Simulation summary

optB86b-vdW predicts that WC$_2$ (R-3m, no. 166) has a ΔH$_f$ of 0.99 eV atom⁻¹.
DFT (r2SCAN) gives La2Sc2HfZrPt4 (C222) a ΔH$_f$ of -1.06 eV atom⁻¹.
WC gives Sr$_6$Ga$_2$O (Fm-3m, no. 225) a ΔH$_f$ of -0.71 eV atom⁻¹.
DFT (PBEsol) gives Cu3Sc3SiSe8 (P-4) a ΔH$_f$ of -0.82 eV atom⁻¹.
WC predicts that TiPtSn (P63/mmc) (remark: doubtful: it includes the strain energy of another functional's geometry) has a ΔH$_f$ of -0.62 eV atom⁻¹.
DFT (PBEsol) predicts that Al4Cu2WNb (C222) (C222 order) has a ΔH$_f$ of -0.10 eV atom⁻¹.
optPBE-vdW predicts that Na2TlPTe4 (I-42m) has a ΔH$_f$ of -0.37 eV atom⁻¹.
WC gives LiGaCl$_4$ (I-4, no. 82) a ΔH$_f$ of -1.47 eV atom⁻¹.
DFT (r2SCAN) gives Mg2ScNi9 (R-3m) a ΔH$_f$ of -0.23 eV atom⁻¹.
DFT (LDA) predicts that NbRu$_4$Ge$_3$ (I4/mmm, no. 139) (remark: doubtful: it includes the strain energy of another functional's geometry) has a ΔH$_f$ of -0.26 eV atom⁻¹.
DFT (r2SCAN) predicts that CuAgAl$_2$S$_2$Te$_2$ (P1, no. 1) (P1 configuration, 58% heteroatomic pairs) has a ΔH$_f$ of -0.63 eV atom⁻¹.
optPBE-vdW gives Pt4In3Ga (I4/mmm) a ΔH$_f$ of -0.35 eV atom⁻¹.
MS2 predicts that Pb$_2$MgZnTe$_4$ (Pm, no. 6) (remark: doubtful: it includes the strain energy of another functional's geometry) has a ΔH$_f$ of -0.37 eV atom⁻¹.
SevenNet-0 (machine-learned potential) predicts that PbGe$_4$S$_3$Te$_2$ (I4mm, no. 107) has a ΔH$_f$ of -0.20 eV atom⁻¹.
DFT (r2SCAN) gives Mg$_2$Cd$_5$Te$_7$ (R3m, no. 160) a ΔH$_f$ of -0.70 eV atom⁻¹.
DFT (PBEsol) predicts that Cd$_2$LaAuTe$_4$ (P2/m, no. 10) has a ΔH$_f$ of -0.51 eV atom⁻¹.